Computed values

compound & symmetry & system & functional & remark & result & observed \\
\hline
Sc$_3$Ru$_2$Fe & No. 123 & at a pressure of 12 GPa & SCAN+rVV10 & - & DOS within ~0.2 eV of E$_F$ 0.706 states/eV per atom; spin polarization around the Fermi energy -42.09 %; largest on-site spin moment 2.069 μ_B & - \\
LaAgGe2Al & I-4m2 & - & BEEF-vdW & - & DOS within ~0.2 eV of E$_F$ 0.386 states/eV per atom & - \\
KHg$_4$Bi$_3$ & No. 123 & (001)-plane biaxial strain: -1.5% & r2SCAN & doubtful & DOS within ~0.2 eV of E$_F$ 0.380 states/eV per atom & - \\
Ta$_5$C$_3$P$_2$ & No. 166 & uniaxially strained by -3% along [0001] & r2SCAN & - & DOS within ~0.2 eV of E$_F$ 0.301 states/eV per atom; ΔE vs. the undeformed cell 12.73 meV atom⁻¹; uniaxial normal stress (compression negative) -10.37 GPa & - \\
ScRhPtSn & No. 119 & (110)-plane biaxial strain: +4.5% & PBEsol & - & DOS within ~0.2 eV of E$_F$ 0.506 states/eV per atom; Fermi-surface average of v$_F$ 2.637 10⁵ m/s; ΔE vs. the undeformed cell 66.91 meV atom⁻¹; mean in-plane stress (negative in compression) 13.40 GPa & - \\
Fe$_2$Pt$_3$Ni$_2$ & No. 8 & (010)-plane biaxial strain: -3% & LDA & - & DOS within ~0.2 eV of E$_F$ 1.175 states/eV per atom; spin polarization around the Fermi energy -25.67 %; largest on-site spin moment 2.720 μ_B & - \\
FeGe2 & I4/mcm & +0.75% uniaxial strain along [001] & PBEsol & - & DOS within ~0.2 eV of E$_F$ 0.518 states/eV per atom; spin polarization around the Fermi energy -27.24 %; largest on-site spin moment 1.163 μ_B; ΔE vs. the undeformed cell 0.644 meV atom⁻¹; uniaxial normal stress (compression negative) 1.951 GPa & unstrained FeGe2 (I4/mcm): ordered moment = 1 μB (for Fe, 4.2 K, approximate) \\
ScTiAg4 & P4/mmm & - & r2SCAN & - & DOS within ~0.2 eV of E$_F$ 0.355 states/eV per atom; spin polarization around the Fermi energy 8.17 %; largest on-site spin moment 0.755 μ_B & - \\
2H-TaTe2 & P63/mmc & - & r2SCAN+rVV10 & - & DOS within ~0.2 eV of E$_F$ 0.891 states/eV per atom; energy difference ΔE with respect to the octahedral 1T phase -6.40 meV atom⁻¹ & - \\
Fe$_3$RhPt$_2$ & No. 156 & - & r2SCAN & - & DOS within ~0.2 eV of E$_F$ 0.908 states/eV per atom; spin polarization around the Fermi energy -27.62 %; largest on-site spin moment 3.139 μ_B & - \\
B2 RuGa & Pm-3m & -0.75% biaxial strain in the (001) plane & HSE06 & - & DOS within ~0.2 eV of E$_F$ 0.515 states/eV per atom; Fermi-surface average of v$_F$ 8.446 10⁵ m/s; ΔE vs. the undeformed cell 0.700 meV atom⁻¹; mean in-plane stress (negative in compression) -2.059 GPa & - \\
Ge$_4$SiC$_3$ & No. 160 & - & LAK & - & DOS within ~0.2 eV of E$_F$ 0.238 states/eV per atom & - \\
Pt$_4$GeTe$_5$ & No. 166 & - & HSE06 & - & DOS within ~0.2 eV of E$_F$ 0.396 states/eV per atom & - \\
Zr$_4$MnPdP$_2$ & No. 6 & - & r2SCAN & - & DOS within ~0.2 eV of E$_F$ 0.545 states/eV per atom; spin polarization around the Fermi energy 2.87 %; largest on-site spin moment 3.157 μ_B & - \\
Ca$_3$CuN$_2$O & No. 123 & uniaxially strained by +3% along [001] & r2SCAN & - & DOS within ~0.2 eV of E$_F$ 0.543 states/eV per atom; ΔE vs. the undeformed cell 8.216 meV atom⁻¹; uniaxial normal stress (compression negative) 5.621 GPa & - \\
MoFe$_5$ & No. 189 & - & PBEsol & - & DOS within ~0.2 eV of E$_F$ 1.079 states/eV per atom; spin polarization around the Fermi energy -4.75 %; largest on-site spin moment 0.750 μ_B & - \\
Mn$_2$CoGe & No. 216 & at a pressure of 4 GPa & mBEEF & doubtful: the run may have ended in a false, metastable or unconverged electronic or spin state & DOS within ~0.2 eV of E$_F$ 1.028 states/eV per atom; Fermi-surface average of v$_F$ 2.629 10⁵ m/s; spin polarization around the Fermi energy -59.00 %; largest on-site spin moment 3.377 μ_B & - \\
TaPt$_6$Sn & No. 123 & - & AM05 & - & DOS within ~0.2 eV of E$_F$ 0.526 states/eV per atom & - \\
CaAuIn3 & I4mm & - & HSE12+SOC & - & DOS within ~0.2 eV of E$_F$ 0.235 states/eV per atom & - \\
LaCoPtSi$_2$ & No. 129 & cell parameters taken from LaIrPtSi$_2$ & vdW-DF2 & - & DOS within ~0.2 eV of E$_F$ 0.580 states/eV per atom; spin polarization around the Fermi energy 11.39 %; largest on-site spin moment 0.604 μ_B & - \\
MgErNi$_4$ & No. 216 & - & r2SCAN & - & DOS within ~0.2 eV of E$_F$ 0.760 states/eV per atom; spin polarization around the Fermi energy -24.77 %; largest on-site spin moment 2.861 μ_B & - \\
Mg$_6$Pd$_2$AlGa & No. 25 & +1% [010] uniaxial strain, lateral dimensions fixed & r2SCAN & - & DOS within ~0.2 eV of E$_F$ 0.345 states/eV per atom; uniaxial normal stress (compression negative) 0.958 GPa & - \\
Ir$_4$Co$_5$Ni & No. 123 & - & r2SCAN & - & DOS within ~0.2 eV of E$_F$ 1.010 states/eV per atom; spin polarization around the Fermi energy -31.71 %; largest on-site spin moment 2.139 μ_B & - \\
Sc3TaCo4 & P4/mmm & +1% biaxial strain in the (001) plane & PBEsol & - & DOS within ~0.2 eV of E$_F$ 0.939 states/eV per atom; ΔE vs. the undeformed cell 1.733 meV atom⁻¹; mean in-plane stress (negative in compression) 2.279 GPa & - \\
In5CN4 & I4/m & +2.25% biaxial strain in the (110) plane & GAM & - & DOS within ~0.2 eV of E$_F$ 0.521 states/eV per atom & - \\
WNb$_2$Cr$_2$N$_5$ & No. 44 & - & PBEsol & - & DOS within ~0.2 eV of E$_F$ 0.408 states/eV per atom; spin polarization around the Fermi energy 6.13 %; largest on-site spin moment 2.139 μ_B & - \\
MnS$_2$ & No. 164 & - & rev-vdW-DF2 & - & DOS within ~0.2 eV of E$_F$ 0.507 states/eV per atom; Fermi-surface average of v$_F$ 2.501 10⁵ m/s; spin polarization around the Fermi energy -25.32 %; largest on-site spin moment 2.734 μ_B; MAE (positive for easy axis) -0.033 meV atom⁻¹; K$_{MCA}$ (> 0 for an easy axis) -0.312 MJ/m³ & MnS2 (Pa-3): ordered moment = 5 μB (for Mn, 4.2 K) \\
NaRhF6 & R-3 & +1% biaxial strain in the (0001) plane & PBEsol & - & DOS within ~0.2 eV of E$_F$ 0.904 states/eV per atom; spin polarization around the Fermi energy -100 %; largest on-site spin moment 1.191 μ_B; mean in-plane stress (negative in compression) 0.079 GPa & - \\
Au$_2$AgSn$_4$ & No. 166 & at a pressure of 6 GPa & rMS-RPBEl & - & DOS within ~0.2 eV of E$_F$ 0.370 states/eV per atom & - \\
AlRhCu$_2$Ni$_2$ & No. 44 & - & optB88-vdW & doubtful: the average over energy may be far from the value at the Fermi level itself, and can even change the other way & DOS within ~0.2 eV of E$_F$ 0.823 states/eV per atom & - \\
AlIrLi$_2$ & No. 139 & cell parameters taken from MgIrLi$_2$ & LAK & doubtful & DOS within ~0.2 eV of E$_F$ 0.371 states/eV per atom; Fermi-surface average of v$_F$ 6.921 10⁵ m/s & - \\
Hf4BN3 & Pm-3m & - & PBEsol & - & DOS within ~0.2 eV of E$_F$ 0.278 states/eV per atom; G$_H$ 180.2 GPa; E$_{Hill}$ 439.1 GPa; c$_{11}$ 566.3 GPa; c$_{12}$ 107.1 GPa; c$_{44}$ 153.1 GPa & - \\